Computed values

According to r²SCAN+rVV10, anatase TiO2 with 1 Al for Ti and 1 Sb for Ti in 8 formula units (lowest arrangement found, stress-free, space group P-42m) (remark: not checked against measurements) has a shortest lattice constant of 3.765 Å, a middle lattice constant of 3.765 Å, a longest lattice constant of 9.614 Å, a volume per formula unit of 34.06 Å³ and a largest displacement from an ideal site of 0.06 Å. According to LAK on r²SCAN geometries, an O atom (bonded to 4 In; 3.36 Å from the defect) at an O vacancy holding one H (charge +1; as H on metal; the missing O was bonded to 3 In; nearest metals In at 2.0 Å, In at 2.2 Å, In at 2.5 Å, In at 3.2 Å and In at 3.7 Å) in amorphous In2O3 (remark: such values missed their lab check; a learned potential made the glass) has a quadrupole coupling C_Q of ¹⁷O of -1.75 MHz. At the rev-vdW-DF2 level, the reaction Ta(NH)I5* + H* → Ta(NH)I4* + HI* on N-terminated ε-TaN(10-11) (remark: this method missed its lab check; a pose with a barely broken bond is lower; the barrier may be far too high, as the path may not begin at the reactant's lowest pose; probably too high; only an estimate, as no saddle converged) shows an activation barrier from the separately adsorbed reactants of 2.22 eV. At the PBE0-D3(BJ)/SMD//B3LYP-D4 level, the aqueous cleavage of the Ga-As bond of Ga(OH)2(H2O)-AsH2 (a cluster model of GaAs) by acid hydrolysis with H3O⁺ (1 further explicit water, etchant at 1 mol/L, hydrolysis) (remark: this method missed its lab check; includes the metal's uptake of water; the metal may hold too few waters; with so few waters the separated reactants lie too high, so the etchant seems too reactive) shows a Gibbs energy of the reactant complex relative to the separated reactants (25 °C) of -26.6 kJ/mol, a Gibbs energy of the first transition state relative to the separated reactants (H transfer, 25 °C) of 35.1 kJ/mol, a Gibbs energy of the intermediate relative to the separated reactants (with the bond whole and no new group other than water on the metal, 25 °C) of -4.9 kJ/mol and a Gibbs energy of the product complex relative to the separated reactants (25 °C) of 6.8 kJ/mol. At the LAK level, the N_O substitutional defect in an Mo(110)/amorphous Al2O3/Mo(110) metal-insulator-metal stack (1.1 Å from the outermost atomic plane of the electrode at interface 1, coordinated by 1 Al and 3 Mo, 8.9×10¹³ cm⁻²) (remark: one site in one model; not checked against measurements) shows a formation energy at the electrode's Fermi level (against N2 molecules and O2 molecules) of 2.65 eV. At the hybrid DFT (HSE06) level, normal O site near the interface of an amorphous SiO2 film on amorphous InGaZnO4 (model 2) (1.8 Å into the amorphous SiO2 from interface 2, total charge +1, reaction: O-H → H on another O, sought towards the channel's middle) (remark: one path at one site in one model; not checked against measurements) shows a forward barrier of 0.79 eV, a reverse barrier of 0.03 eV and a reaction energy (final less initial state) of 0.75 eV. According to hybrid DFT (HSE06), interstitial H near the interface of SiO2 on Si0.75Ge0.25(110) strained to Si (0.1 Å into the Si0.75Ge0.25 from interface 2, bonded to 1 O at charge +1, bonded to 1 Si at charge -1, Fermi level at the VBM of Si0.75Ge0.25, against H2 molecules) (remark: one site in one model; its depth differs with its charge; not checked against measurements) has a formation energy (charge +1) of 0.58 eV. At the transition-state theory on rev-vdW-DF2//r²SCAN+rVV10 level, the reaction O-H* + Ti(NMe2)4 → O-Ti(NMe2)3* + HNMe2 (Ti(NMe2)4 = tetrakis(dimethylamido)titanium) at a full inhibitor layer of bis(dimethylamino)dimethylsilane (bound by SiMe2(NMe2)2 + H* → SiC4H12N* + C2H7N; 2.1 per nm²) on a-SiO2 with a surface OH coverage of 4.1 per nm² (at a gas pressure of 10 Pa, in a 1.45 nm² simulation cell) (remark: not checked against measurements; an unconfirmed saddle; one patch of a glass that a learned potential made; the slab has a lower form; with estimated vibrations) shows a log10 of the net rate per site in s⁻¹, ignoring competing reactions (150 °C) of -4.7, a log10 of the net rate per site in s⁻¹, ignoring competing reactions (250 °C) of -4.5 and a log10 of the net rate per site in s⁻¹, ignoring competing reactions (350 °C) of -4.4. At the DD-r²SCAN level, a substitutional P impurity at the O site (P_{O}) in monoclinic hafnium dioxide (P21/c) (O sublattice position coordinated by 4 Hf atoms, mean separation 2.20 Å, total spin magnetization 0 μB (charge state +5), 1 μB (charge state +4), metastable state of the +5 defect) (remark: it has rearranged away from the named sites; one charge is never the lowest (negative U); an unsure charge correction; one vibration describes it poorly; such values missed their lab check) shows a Huang Rhys factor (charge +5, from the geometry of charge +4) of 33, an effective phonon energy (charge +5, along the +5/+4 configuration coordinate) of 63 meV, a Huang Rhys factor (charge +4, from the geometry of charge +5) of 76, an effective phonon energy (charge +4, along the +5/+4 configuration coordinate) of 31 meV and an emission width at 0 K (electron capture at charge +5) of 0.39 eV. At the r²SCAN-D4//ωB97X-D3(BJ) level, gaseous AuCl2 (name: gold dichloride) (remark: not checked against measurements; a ground state's spin is unsure) shows an adiabatic ionization energy of 10.45 eV. At the r²SCAN+rVV10 level, boron-doped wurtzite AlN (16.7% of cation sites) ((0001) film, εxx = εyy = -1%, single SQS cell (Al40B8N48), single ferroelectric domain) (remark: not checked against measurements; functionals disagree widely) shows a piezoelectric constant e33 of 0.75 C/m². According to HSE06 on r²SCAN geometries, an O atom (bonded to 1 In and 2 Ga; to 2 In and 2 Ga without the defect; 3.96 Å from the defect) at an O vacancy (charge +2; the missing O was bonded to 1 In and 2 Ga; nearest metals In at 2.1 Å, Ga at 2.2 Å, Ga at 2.3 Å, Ga at 2.7 Å and Ga at 3.2 Å) in amorphous In-Ga oxide (In:Ga = 1:1) (remark: such values missed their lab check; a learned potential made the glass; includes a lasting rearrangement of the glass) has a quadrupole coupling C_Q of ¹⁷O of 5.01 MHz. According to HSE06 on r²SCAN geometries, an O atom (neighbours Ga at 1.89 Å (which has 3 O), Ga at 1.97 Å (4 O), In at 2.12 Å (5 O); 2.36 Å from the defect) at an O vacancy (charge +1; the missing O was bonded to 2 In, 1 Ga and 1 Zn; nearest metals Ga at 1.8 Å, Zn at 2.3 Å, In at 2.4 Å, In at 3.1 Å and Ga at 3.7 Å) in a-InGaZnO4 at a low density of 5.24 g/cm³ (remark: a learned potential made the glass; this form is never the stable one in HSE06) has a net s spin on the atom (in its PAW sphere) of 0.012 electrons and a net p spin on the atom (in its PAW sphere) of 0.052 electrons. At the DFT (r2SCAN) level, interstitial O diffusion in dititanium nitride (Ti2N) (P42/mnm) (at the highest saddle for diffusion in three dimensions, O next to 6 Ti, host N displaced off the lattice sites) shows a shortest O-Ti distance of 1.95 Å, a distance of O from the nearest ideal Ti site (an occupied one) of 1.73 Å and a distance of O from the nearest vacated N site of 2.2 Å. According to ωB97M-V//ωB97X-D3(BJ), gaseous La(SH)2 (name: bis(sulfanyl)lanthanum) (remark: not checked against measurements) has a vertical ionization energy of 5.70 eV, an adiabatic ionization energy of 5.55 eV and a vertical electron affinity of 1.13 eV. At the scalar-relativistic LDA level, an isolated neutral B–Ca atom pair (lowest electronic state found, relative to the separated-atom limit) (remark: not checked against measurements) shows an interaction energy (0.8 Å apart) of 66.11 eV, an interaction energy (0.9 Å apart) of 39.68 eV, an interaction energy (1 Å apart) of 24.11 eV, an interaction energy (1.1 Å apart) of 15.05 eV, an interaction energy (1.2 Å apart) of 9.740 eV and an interaction energy (1.3 Å apart) of 6.487 eV. At the r²SCAN+rVV10 level, zinc-blende-type ZnO alloyed with Li and In at cation fractions of 4.17% and 4.17%, respectively (zero external stress, random alloy modelled by one Zn44Li2In2O48 SQS) shows an effective coordination number of Zn of 4.0, a mean bond length of Zn of 1.965 Å, an effective coordination number of In of 4.0, a mean bond length of In of 2.057 Å, an effective coordination number of Li of 3.9 and a mean bond length of Li of 1.958 Å. At the B2GP-PLYP-D3(BJ)//ωB97X-D3(BJ) level, gaseous ZrHCl2 (name: dichlorohydridozirconium) (remark: not checked against measurements) shows a vertical ionization energy of 8.00 eV, an adiabatic ionization energy of 7.63 eV and a vertical electron affinity of 1.04 eV. According to DFT (LDA), the Ruddlesden-Popper form of Sr4Hf3O10 (fully optimized at 0 GPa) (remark: not checked against measurements; the Ruddlesden-Popper cell can't hold tilts that may lower it) has an energy relative to 3 perovskite SrHfO3 + 1 rock-salt SrO of 118.2 meV per formula unit. At the transition-state theory on optB88-vdW//r²SCAN+rVV10 level, the reaction HfCl4 → HfCl3* + Cl* at a full inhibitor layer of aniline (bound by aniline + OH* → C6H6N* + H2O; 4.2 per nm²), less one molecule per cell, on Cu2O(100) surface bearing 5.6 bridging OH groups per nm², representing the native oxide of copper (at a gas pressure of 10 Pa, in a 1.43 nm² simulation cell) (remark: not checked against measurements; a lower path may exist; from a constrained structure, not a true saddle; the product can fall back, so it assumes a further step that takes 1 s; the top may be a constrained point on the way into the layer; with estimated vibrations) shows a log10 of the net rate per site in s⁻¹, ignoring competing reactions (150 °C) of 4.1, a log10 of the net rate per site in s⁻¹, ignoring competing reactions (250 °C) of 3.9 and a log10 of the net rate per site in s⁻¹, ignoring competing reactions (350 °C) of 1.7. At the PBE0-D3(BJ)/SMD//B3LYP-D4 with no outer waters level, the aqueous conversion of [Fe(C4H5NO4)(H2O)3]⁺ (octahedral, sextet, ligand bound by 1 amine N and 2 carboxyl O) to [Fe(C4H6NO4)(OH)(H2O)4]⁺ (octahedral, sextet, ligand bound by 1 carboxyl O, protonated at amine N) (balanced by liquid water; ligand, in any protonation state: L-aspartate) (remark: not checked against measurements) shows a standard Gibbs energy change at 25 °C of 16.7 kJ/mol. According to HSE06 on r²SCAN+rVV10 geometries, Sr in place of Hf at the 180° domain wall on (100) in polar orthorhombic (Pca21) HfO2 (with the tetragonal pattern kept and the polar layers in register, charge -2, defect at (0, 0, 0) of the non-polar parent's cell, one defect per 51 Å² of wall, wall moving with oxygen staying in its cation tetrahedron) (remark: not checked against measurements; the fixed cell favours places midway through a step; depends on the cell's width; no true barrier, as the top lies below an end in this method; uncorrected for its images' field, which can attract the wall) has a barrier for the wall to step through the defect (easier direction) of -0.006 eV and a barrier for the wall to step through the defect (harder direction) of -0.006 eV. At the PBE0-D3(BJ)//ωB97X-D3(BJ) level, the gas-phase electron–C6F6 collision process yielding the C6F5⁺ fragment ion, a neutral F atom and 2 free electrons (parent molecule: hexafluorobenzene) (remark: a ground state's spin is unsure) shows a thermochemical threshold energy at 0 K of 14.67 eV. At the ωB97X-D3(BJ) level, gaseous InH2(OiPr)⁻ (doublet, anion of: dihydrido(isopropoxo)indium) shows a Hirshfeld spin population on the isopropoxo ligand of 0.09.